* tetragonal Mn-Ir-Ga compound Mn₂IrGa (P4/mmm, no. 123): DFT-r2SCAN density of states at the Fermi energy including spin-orbit interaction 0.50 per eV per atom
* Sc6IrGa2 (Immm): DFT-r2SCAN density of states at the Fermi energy including spin-orbit interaction 0.50 per eV per atom
* tetragonal Ti₂NiIr₂AuAl₂ (P-4m2, no. 115): DFT-r2SCAN density of states at the Fermi energy including spin-orbit interaction 0.32 per eV per atom
* tetragonal Hf₂NiPdCu₂In₂ (P-4m2, no. 115): DFT-r2SCAN density of states at the Fermi energy including spin-orbit interaction 0.36 per eV per atom
* orthorhombic Hf-V-Co compound HfVCo (Imma, no. 74): DFT-r2SCAN density of states at the Fermi energy including spin-orbit interaction 0.71 per eV per atom, atomization energy per atom with SOC 5.31 eV per atom
* monoclinic thallium uranium telluride (Tl₅UTe₄) (C2/m, no. 12): r²SCAN+rVV10 density of states at the Fermi energy including spin-orbit interaction 0.22 per eV per atom
* WRu3 (Pm-3m): DFT-r2SCAN density of states at the Fermi energy including spin-orbit interaction 0.86 per eV per atom, atomization energy per atom with SOC 6.48 eV per atom
* hexagonal Co₂SbTe₂ (P6₃/mmc, no. 194): r²SCAN+rVV10 density of states at the Fermi energy including spin-orbit interaction 0.51 per eV per atom